| crystal | case | method | mag. moment on the Mo (atomic spheres, 148.22 fs) [μ_B] | mag. moment on the Mo (atomic spheres, 186.66 fs) [μ_B] | mag. moment on the Mo (atomic spheres, 235.38 fs) [μ_B] |
|---|---|---|---|---|---|
| clean Mo(100) | recoil ejection of Mo from the surface, kick 25° from the outward normal at a random open azimuth to the Mo atom, which has 9 Mo-Mo bonds to the surface and is outermost, 0.79 nm² cell at 0 K, one trajectory after a recoil of 8.699 eV | r2SCAN molecular dynamics | 4.44 | 4.50 | 4.54 |